Simulation summary

compound & space group & case & functional & calculated band gap [eV] \\
\hline
Ti$_2$HfS$_6$ & P-31m & with the lattice vectors of HfNb$_2$S$_6$ & HSE03+SOC & 0.7 \\
C14 VBe$_2$ & P6$_3$/mmc & - & PBEsol & 0.0 \\